Computed values

With r²SCAN, we obtain for BaSi₇P₁₀ [P1, no. 1] (remark: signs depend on the cell's orientation) a r11 Pockels coefficient of 3.75 pm/V, a r32 Pockels coefficient of 3.13 pm/V, a r43 Pockels coefficient of 2.96 pm/V, a r51 Pockels coefficient of -2.27 pm/V, a r13 Pockels coefficient of -2.26 pm/V and a r62 Pockels coefficient of -1.80 pm/V.